Compound & Space group & Case & experimental value & Functional & Remark & Result \\
\hline
Cd$_{2}$ZnSeTe$_{2}$ & Cmc2$_{1}$, orthorhombic & (010) surface plane, t$_{film}$ = 11.4 Å & - & WC & - & electron affinity (EA) 4.07 eV \\
In2AlN2As & Imm2 & neutral F interstitial, 30-atom cell, from the pure elements & - & DFT (LDA) & doubtful: it includes the strain energy of another functional's geometry & energy of formation -2.91 eV \\
BaIrAl$_{2}$In$_{2}$ & Pmc2$_{1}$, orthorhombic & - & - & r2SCAN+SOC & doubtful: it includes the strain energy of another functional's geometry & ΔE$_{f}$ -0.47 eV per atom \\
Zn$_{6}$SeTe$_{5}$ & Pmm2, orthorhombic & Zn-site Al (site 1 of 4), substitution level 1/12 & - & r2SCAN+SOC & doubtful: it includes the strain energy of another functional's geometry & substitution energy E$_{sub}$ 1.31 eV \\
InGa3Se3S & Pm & - & - & rVV10 & - & calculated bandgap 0.30 eV \\
Y$_{4}$CS$_{3}$ & I4/mmm, tetragonal & (100) surface plane, t$_{film}$ = 8.1 Å & - & DFT-HSE06 & doubtful & density of states N(E) averaged over approximately E$_{F}$ ± 0.2 eV 0.194 states/eV per atom \\
Nb$_{2}$V$_{3}$Mo$_{2}$ & R$\bar{3}$m, rhombohedral & (10$\bar{1}$1) surface plane, t$_{film}$ = 3.7 Å & - & DFT-PBEsol & - & specific surface energy 2.89 J/m^2 \\
TiCoNiCu & F-43m & Pt substituting for Ni, 1 in 8 & - & vdW-DF-C09 & doubtful: it includes the strain energy of another functional's geometry & substitution energy E$_{sub}$ -0.62 eV \\
Sr$_{2}$Pd$_{3}$InGe$_{4}$ & P$\bar{4}$m2, tetragonal & neutral O interstitial, supercell of 30 atoms & - & DFT-HSE06 & - & density of states N(E) averaged over approximately E$_{F}$ ± 0.4 eV 0.327 states/eV per atom \\
Ga$_{2}$Te$_{3}$ (gallium sesquitelluride) & Cm, monoclinic & neutral Ga vacancy, supercell of 35 atoms & undoped Ga2Te3 (sphalerite, F-43m): band gap 1.35 eV (298 K) & DFT-PBEsol & - & calculated widest band gap in the vicinity of the Fermi level 0.539 eV; calculated E$_{gap}$ (HOMO-LUMO) 0.000 eV \\
Ag$_{4}$CuIn & P4/mmm, tetragonal & (110) surface plane, t$_{film}$ = 6.3 Å & - & DFT-HSE06 & doubtful: it includes the strain energy of another functional's geometry & specific surface energy 0.81 J/m^2 \\
SrIrIn2 & Cmcm & (001) surface, 16.1 Å film & - & DFT-PBEsol & - & work function 3.80 eV \\
In$_{2}$Te$_{3}$ (indium sesquitelluride) & R$\bar{3}$c, rhombohedral & (10$\bar{1}$1) surface plane, t$_{film}$ = 6.1 Å & - & DFT-r2SCAN & - & electron affinity (EA) 4.60 eV \\
MgLaSn & I4/mmm, tetragonal & neutral O interstitial, supercell of 30 atoms & - & DFT-PBEsol & doubtful: the average over energy may be far from the value at the Fermi level itself, and can even change the other way & density of states N(E) averaged over approximately E$_{F}$ ± 0.4 eV 0.497 states/eV per atom \\
ZrIrAs & Imm2, orthorhombic & (100) surface plane, t$_{film}$ = 6.2 Å & - & SevenNet-l3i5 (machine-learned potential) & - & specific surface energy 1.69 J/m^2 \\
MnFeAs & F$\bar{4}$3m, cubic & - & - & MS-PBEl & doubtful: it includes the strain energy of another functional's geometry & ΔE$_{f}$ -0.13 eV per atom \\
Ta3NbCo4P4 & Pm & - & - & PBEsol+DMFT & - & largest long-lived d-shell local moment in the paramagnetic state 0.162 μB; largest instantaneous d-shell moment m$_{inst}$ 1.714 μB; ratio of the quasiparticle effective mass to the band mass 1.219 \\
MgV$_{2}$P$_{2}$O$_{10}$ & C2/m, monoclinic & - & - & vdW-DF-cx & - & calculated widest band gap in the vicinity of the Fermi level 1.901 eV; calculated E$_{gap}$ (HOMO-LUMO) 0.611 eV \\
LaAgCuZn3 & P-6m2 & neutral Zn vacancy, 36-atom cell & - & DFT-PBEsol & - & density of states N(E) averaged over approximately E$_{F}$ ± 0.4 eV 0.502 states/eV per atom \\
VNiGe & P21/m & (010) surface, 10.1 Å film & - & DFT-HSE06 & - & calculated bandgap 0.00 eV \\
MgCd$_{3}$Zn$_{2}$Se$_{6}$ & Cm, monoclinic & Se-site S (site 4 of 6), substitution level 1/18 & - & SevenNet-0 (machine-learned potential) & - & substitution energy E$_{sub}$ -0.17 eV \\
La$_{3}$Rh$_{2}$In$_{3}$ & P31m, trigonal & neutral native In interstitial, 24 atoms per supercell, pure elements as reference & - & DFT-r2SCAN & - & energy of formation -0.51 eV \\
TiTaSn$_{4}$ & I4/mcm, tetragonal & Ta-site Bi, substitution level 1/4 & - & DFT-r2SCAN & - & density of states N(E) averaged over approximately E$_{F}$ ± 0.4 eV 0.580 states/eV per atom \\
CaNiSi2 & C2/c & Pb substituting for Si (4-fold site), 1 in 16 & - & DFT-r2SCAN & - & substitution energy E$_{sub}$ 1.74 eV \\